DFT results

LC-ωPBE run on SbCl5 (antimony(V) chloride) (P2_1/c) finished: calculated band gap = 8.5 eV
vdW-DF2 run on RuCo (R-3m), at 9 GPa finished: calculated band gap = 0.0 eV
r²SCAN0 run on C6H8N2O2 (P21/c) finished: calculated band gap = 4.1 eV
hybrid DFT (HSE06) run on Zn3TlInSe6 (R3) finished: calculated band gap = 1.4 eV
GW (G₀W₀@PBEsol) run on B2 RuGa (Pm-3m), +1.5% biaxial strain in the (001) plane, other dimensions held finished: calculated band gap = 0.0 eV
M05 run on LaNaK2F6 (I4/m), +1.5% biaxial strain in the (001) plane finished: calculated band gap = 9.0 eV
HSE03 run on ZnSr3O4 (Pm-3m) finished: calculated band gap = 1.1 eV
WC run on In2Mn (P4/mmm) finished: calculated band gap = 0.0 eV
HISS run on Sc3Cu4 (I4/mmm), +0.8% biaxial strain in the (001) plane finished: calculated band gap = 0.0 eV
HISS run on Al4Rh3Pt (Im-3m), on the lattice of PtNi3Al4 finished: calculated band gap = 0.0 eV
HSE06@PBE run on Hf2GaRbO6 (P4/mmm), at 10 GPa finished: calculated band gap = 3.4 eV
HLE17 run on Al2In3P3As2 (R3m), at 4 GPa finished: calculated band gap = 1.3 eV
MS-B86bl run on MnLiCs2H6 (P-3m1) finished: calculated band gap = 0.9 eV
DFT (PBEsol) run on CdSr2GeN (P2_1/m), -2% biaxial strain in the (001) plane finished: calculated band gap = 0.0 eV
hybrid DFT (HSE06) run on Ga2Ir3Ti (P4/mmm), at 5 GPa finished: calculated band gap = 0.0 eV
HSE06+D3 run on C6H6BFO2 (P2_1/c), +1% biaxial strain in the (010) plane finished: calculated band gap = 4.9 eV
hybrid DFT (HSE06) run on Cu4SrSb4 (I4/m) finished: calculated band gap = 0.0 eV
optB88-vdW run on SnHgPb2TeSe3 (Pm) finished: calculated band gap = 0.0 eV
DFT (r2SCAN) run on PtZrSi (Pnma), +1% uniaxial strain along [001] finished: calculated band gap = 0.0 eV
M05-2X run on Zn2RbCl5 (C2) finished: calculated band gap = 8.4 eV
r²SCAN+D3(BJ) run on C5H13Cl3N2Zn (P21) (remark: doubtful: the cell isn't fully relaxed) finished: calculated band gap = 5.7 eV
r²SCAN+rVV10 run on Be2Cd3Se4Te (R3m) finished: calculated band gap = 0.5 eV
rSCAN run on Co3Ge2Se2 (R-3m), on the lattice of Co3Ge2S2 finished: calculated band gap = 0.0 eV
DD-RSH-CAM run on C14N2H6SeO (P1) finished: calculated band gap = 2.9 eV